Computed values

* amorphous indium-zinc oxide (1:2 In:Zn), O atom (bonded to 1 In and 3 Zn at 1.94 to 2.14 Å) (the lower in coupling of 2 such), defect-free quenched configuration #2: r2SCAN with semicore states (remark: such values missed their lab check; a learned potential made the glass) C_Q(¹⁷O) 2.89 MHz